DFT results

PBEsol+SOC predicts that Zr(Hf) in HfFe₂Al intermetallic (space group P4/mmm) (dopant: Zr, 25%) has a density of states within about 0.4 eV of the Fermi level of 1.065 states/eV per atom, a net spin moment of the cell of 2.66 μB, a largest spin moment on one atom of 0.398 μB and a largest orbital moment on one atom, in size of 0.028 μB.
GFN1-xTB (tight binding) gives P(Si) (site 8 of 8) in Si₄CGe₃ (space group Pmm2) (dopant: P, 6.25%) a density of states within about 0.4 eV of the Fermi level of 0.236 states/eV per atom.
DFT-PBEsol predicts that Ca₂RhIn₃ intermetallic (space group P6₃/mmc) has a density of states within about 0.4 eV of the Fermi level of 0.505 states/eV per atom.
DFT-HSE06 gives S(C) (site 2 of 2) in Zr₅C₃Sn₂ (space group C2/m) (1 of 9 replaced) a density of states within about 0.4 eV of the Fermi level of 0.317 states/eV per atom.
DFT-HSE06 gives V(Ni)[0] in TaNi intermetallic (space group P4/mmm) (32-atom supercell) a density of states within about 0.4 eV of the Fermi level of 0.733 states/eV per atom.
DFT-PBEsol predicts that Hg(Al) (next to 8 Al and 4 Nb) in ordered TiTa₀.₅Nb₀.₅Al₆ (space group P4/mmm) (dopant: Hg, 8.33%) has a density of states within about 0.4 eV of the Fermi level of 0.427 states/eV per atom.
MS0 gives NbCo₄Al intermetallic (space group F4̄3m) a density of states within about 0.4 eV of the Fermi level of 0.561 states/eV per atom, a spin polarisation near the Fermi level of 8.59 % and a largest spin moment on one atom of 1.077 μB.
DFT-HSE06 predicts that Ti₃Mo₁₃ intermetallic (space group Amm2) has a density of states within about 0.4 eV of the Fermi level of 0.518 states/eV per atom.
MS-PBEl gives Zr(Ti) (site 2 of 2) in hafnium titanium niobium nitride (HfTi₄NbN₆) (space group P4/mmm) (1 of 16 replaced) a density of states within about 0.4 eV of the Fermi level of 0.397 states/eV per atom.
DFT-r2SCAN gives Ca3YAu4 (space group Im-3m) a density of states within about 0.4 eV of the Fermi level of 0.606 states/eV per atom.
optB88-vdW predicts that a neutral N vacancy (next to 2 Ti and 4 W) in TiW3N4 (space group Imm2) (32-atom cell) has a density of states within about 0.4 eV of the Fermi level of 0.380 states/eV per atom.
DFT-r2SCAN gives Se(S) (6-fold site) in tantalum sulfide (Ta₃S₄) (space group P6₃/m) (1 of 16 replaced) a density of states within about 0.4 eV of the Fermi level of 0.378 states/eV per atom.